First-principles data

Sr2Rh2Ga [C2/c] | r²SCAN | K$_0$: 68 GPa
tetragonal HfRu$_3$Al$_2$ [P4/mmm] | r²SCAN | K$_0$: 213 GPa
monoclinic Co$_3$Mn$_3$Ti$_2$O$_{16}$ [Cm] | r2SCAN+U | K$_0$: 153 GPa
Ti2NbPt3 [Imma] | r²SCAN | K$_0$: 220 GPa
SrCuIrO6 [C2] | r²SCAN | K$_0$: 87 GPa
monoclinic Ni$_6$AuZn$_2$ [C2/m] | r²SCAN | K$_0$: 182 GPa
monoclinic Cr$_2$ZrTe$_4$ [C2/m] | r2SCAN+rVV10 | K$_0$: 56 GPa
orthorhombic Ba$_2$OF$_2$ [Ibam] | r²SCAN | K$_0$: 37 GPa